First-principles data

Crystal	Symmetry	Case	Theory	Remark	Result
NiSi3P4	#42	neutral Li_i, under +0.75% of biaxial strain in the (110) plane, 32-atom cell, from the pure elements	MACE-MPA-0 (machine-learned potential)	-	E_form 0.5 eV
tungsten phosphide	#109	neutral V_W, 36-atom cell	PBEsol	-	average outward displacement of the defect's nearest neighbors -0.087 Å; maximum host-atom displacement 0.115 Å
clausthalite (lead selenide)	-	(110) surface plane, 8.8 Å film	revTPSS	doubtful: it includes the strain energy of another functional's geometry	surface formation energy 0.3 J/m^2
CdZn5Te3Se3	#8	-	PBE	-	harmonic average of the effective mass of holes over crystal directions 0.241 m0
(111)-oriented Cu3Au-type Pt3Mn surface	-	9.1 Å film	r2SCAN	-	spin polarization near the Fermi level -9.76 %; maximum atom-resolved spin moment 4.245 μ_B
BaNa2S2 (barium sodium sulfide)	#164	(11-20) surface plane, 11.4 Å film	PBE	doubtful: it includes the strain energy of another functional's geometry	surface formation energy 0.5 J/m^2
FePd6Au	P4/mmm	Pt substituting for Au, 1 in 4	PBE	-	energy of substitution 0.2 eV
Fe2AsI	#99	-	LDA	-	density of states within about 0.2 eV of the Fermi energy 0.621 states/eV per atom; average Fermi velocity 2.980 10⁵ m/s; spin polarization near the Fermi level -10.06 %; maximum atom-resolved spin moment 2.187 μ_B
InPbTe2 (indium lead telluride)	#166	(11-20) surface plane, 9.0 Å film	PBE	-	surface formation energy 0.2 J/m^2
palladium monosilicide	-	(001)-oriented film, about 12 Å thick, with Al for the outermost Si	r2SCAN	-	workfunction 4.1 eV
silica	-	(010)-oriented film, about 9 Å thick, with Se for the outermost O	HSE06	-	EA 4.6 eV
LiBeAs (lithium beryllium arsenide)	#129	(100) surface plane, 9.4 Å film	PBE	-	surface formation energy 0.6 J/m^2
MgCdZn2S4 (magnesium cadmium zinc sulfide)	#160	(11-20) surface plane, 9.8 Å film	HSE06	-	ionization potential 6.7 eV
Mo5As4 (molybdenum arsenide)	#87	neutral V_As, 27-atom cell, Mo-rich	PET-MAD-S 1.6 (machine-learned potential)	-	E_form 2.2 eV
(010)-oriented In3PAs2 surface	#44	6.3 Å film	HSE06	-	EA 4.3 eV
YInSc4Al4N10	#2	-	LDA	-	computed energy gap 0.9 eV